Crystal; System; Theory; Remark; Result
C_Nb in the outermost atomic layer of Nb(110); C does not stay on-site when relaxed; rev-vdW-DF2; this method missed its lab check on pure metals; "substitution energy (C taken from gaseous CH4 minus 2 H2, Nb returned to solid Nb) 1.45 eV; segregation energy (from the like site 4.6 Å deep, negative if this site is favored) -1.50 eV"
InGaZnO4 (amorphous); Ga atom (bonded to 4 O at 1.83 to 1.92 Å), pristine, quenched model 2; r²SCAN with semicore states; "such values missed their lab check; a learned potential made the glass"; quadrupole coupling C_Q of ⁷¹Ga 31.2 MHz
gas-phase dissociative ionization e⁻ + Li(Me-amd) → Li⁺ + Me-amd + 2 e⁻; Me-amd: N,N'-dimethylacetamidinato; ωB97M-V//ωB97X-D3(BJ); not checked against measurements; thermochemical threshold energy at 0 K 9.15 eV
non-crystalline In–Ga–Zn oxide with [In]:[Ga]:[Zn] = 1:1:4; O atom (bonded to 1 In and 3 Zn at 1.98 to 2.12 Å), pristine, quenched model 4; r²SCAN with semicore states; "such values missed their lab check; a learned potential made the glass; the sign means little, as η is near 1"; quadrupole coupling C_Q of ¹⁷O 1.56 MHz
amorphous Si3N4 with 4.3 NH2 and 4.3 NH per 100 Å² of surface; "reaction CoCp(CO)2 → CoC7H5O2* (in which the surface's Si-N bond parts; CoCp(CO)2 = dicarbonyl(cyclopentadienyl)cobalt), surface cell area 1.16 nm²"; ωB97M-V//r²SCAN+rVV10; "not checked against measurements; its edge-sharing tetrahedra may be unusually reactive; one patch of a glass that a learned potential made; the slab has a lower form"; reaction energy (from the separated reactants to the adsorbed products, with the surface annealed) -0.66 eV
gas-phase reaction CuCl(CNMe) → CuCl + CNMe; CNMe: methyl isocyanide; a collision-limit estimate on r²SCAN-D4//PBE0-D3(BJ); not checked against measurements; "log10 of an upper bound on the high-pressure rate constant in s⁻¹ (200 °C) -10.7; log10 of an upper bound on the high-pressure rate constant in s⁻¹ (300 °C) -5.8; log10 of an upper bound on the high-pressure rate constant in s⁻¹ (400 °C) -2.3"
F2 adsorbed on amorphous Al2O3 with 7.2 OH per nm²; coverage 0.90 per nm², reacted: split into 2 × F (on Al), 1 F-F bond opened; RPBE-D3//r²SCAN+rVV10; "not checked against measurements; one small patch, and a learned potential made the glass; the surface is metastable, as it has a lower form; other products may be lower"; reactive adsorption energy from the gas (negative if exothermic) -3.78 eV
atomic F adsorbed on W(110), with half a layer of O in threefold hollows (2×1); coverage 0.88 per nm²; r²SCAN+rVV10; -; "deformation energy of the surface 0.10 eV; interaction energy of the deformed adsorbate and surface -4.98 eV; nonlocal dispersion term of the adsorption energy -0.11 eV; zero-point energy change on adsorption 0.05 eV; highest harmonic wavenumber of the adsorbate 445 cm-1"
In–P bond oxidation in In(OH)2(H2O)-PH2 (InP cluster model) by aqueous H2O2; 1 M etchant, +3 explicit H2O, multi-step oxidation; ωB97M-V/SMD//B3LYP-D4; "this method missed its lab check; includes the metal's uptake of water; the metal may hold too few waters"; "Gibbs energy of the fourth intermediate relative to the separated reactants (with the bond whole and a new group other than water on the metal after the oxidant has split, 25 °C) -326.2 kJ/mol; Gibbs energy of the fifth transition state relative to the separated reactants (2 H transfers, 25 °C) -289.9 kJ/mol; Gibbs energy of the fifth intermediate relative to the separated reactants (with the bond whole and a new group other than water on the metal after the oxidant has split, 25 °C) -298.1 kJ/mol; Gibbs energy of the sixth transition state relative to the separated reactants (In-P breaks, 25 °C) -275.4 kJ/mol; Gibbs energy of the product complex relative to the separated reactants (25 °C) -343.8 kJ/mol"
oxygen vacancy point defect in non-crystalline In2O3; model 4 (180 atoms/cell), Fermi level at EC, reservoir ½O2; DD-PBE0; "a learned potential made the glass; not checked against measurements"; formation energy at the most stable site (charge +2) 1.61 eV
bare WC(0001), ending in W; "reaction Ru(EtCp)2 → C14H17Ru* + H* (by C-H scission; Ru(EtCp)2 = bis(ethylcyclopentadienyl)ruthenium), 0.88 nm² cell, gas at 10 Pa"; transition-state theory on r²SCAN+rVV10; "this method missed its lab check on sticking probabilities; crowded by its periodic images"; "log10 of the reverse rate constant in s⁻¹ (250 °C) 3.0; log10 of the reaction probability per collision (250 °C) 0.0"
electron-impact fragmentation of SnF2(NH2) gas into the anion SnF2⁻ and the cation NH2⁺; -; PBE0-D3(BJ)//ωB97X-D3(BJ); not checked against measurements; thermochemical threshold energy at 0 K 11.05 eV
surface reaction SiCl4_ads → SiCl3_ads + Cl_ads on CoSi2(110), Co/Si termination; -; RPBE//rev-vdW-DF2; "the saddle is mainly another motion than the bond's breaking; the reactant is unbound in this method, so this means little"; activation barrier from the adsorbed reactant 0.81 eV
dissociation of adsorbed CH3NH into adsorbed CH3 and adsorbed NH on the Ru/Si-terminated (110) surface of CsCl-type RuSi; -; RPBE//rev-vdW-DF2; not checked against measurements; reaction energy (each species adsorbed separately) 0.18 eV
gas-phase reaction As(OiPr)3 + NH3 → As(NH2)(OiPr)2 + iPrOH; -; transition-state theory on CCSD(T)//PBE0-D3(BJ); "not checked against measurements; the barrier from the reactants' complex may be much higher"; "log10 of the rate per molecule in s⁻¹ under 100 Pa of the co-reactant (200 °C) -10.2; log10 of the rate per molecule in s⁻¹ under 100 Pa of the co-reactant (300 °C) -8.0; log10 of the rate per molecule in s⁻¹ under 100 Pa of the co-reactant (400 °C) -6.5"
gas-phase reaction AlEt3 + H2O → AlEt2(OH) + C2H6; -; PBE0-D3(BJ); not checked against measurements; "reaction enthalpy at 298 K -145.5 kJ/mol; reaction entropy at 298 K and 1 bar 4 J/(mol K)"